Q: What does r2SCAN meta-GGA give for GaCr3N2 (No. 63)?
A: The bare plasma frequency ω_pl is 2.42 eV, the v_F,rms is 2.72 ×10⁵ m/s, the electrical resistivity times electron MFP is 26.3 ×10⁻¹⁶ Ω m², the min. plasma freq. is 1.31 eV, the Drude plasma energy (maximum over directions) is 3.37 eV and the ρ × λ (best axis) is 15.7 ×10⁻¹⁶ Ω m².

Q: What does r2SCAN+rVV10 give for NbS2 (P1)?
A: The distance between the nearest niobium and sulfur atoms is 2.47 Å.

Q: What does r2SCAN+rVV10 give for La2YInN (No. 123)?
A: The V_zz(La) is -22.6 ×10²¹ V/m², the asymmetry parameter of the electric field gradient at La is 0.09, the magnitude of the La quadrupole coupling constant is 113 MHz, the highest nuclear quadrupole resonance frequency of lanthanum is 24.1 MHz, the V_zz(Y) is -18.4 ×10²¹ V/m² and the asymmetry parameter of the electric field gradient at Y is 0.00.

Task: estimate the HSE06 hybrid DFT result for IrSbS4 (No. 12).
Answer: calculated smallest valence-to-conduction band separation at the same k-point 2.10 eV, calculated band gap in the presence of spin-orbit coupling 1.77 eV and calculated lowest direct energy gap with spin–orbit effects 2.11 eV

Task: estimate the r2SCAN meta-GGA result for MoMnIr2 (P4/mmm).
Answer: distance between the nearest manganese and iridium atoms 2.70 Å and distance between the nearest molybdenum and iridium atoms 2.70 Å

Q: What does HSE06 hybrid DFT give for K2BaCd2H8 (No. 166)?
A: The calculated smallest valence-to-conduction band separation at the same k-point is 4.60 eV and the calculated band gap in the presence of spin-orbit coupling is 4.40 eV.

Task: estimate the HSE06 hybrid DFT result for SrNiN3 (No. 12).
Answer: calculated band gap E_g 1.59 eV

Task: estimate the r2SCAN+rVV10 result for Na2UPuTe4 (No. 10).
Answer: net magnetic moment μ 1.00 μ_B/atom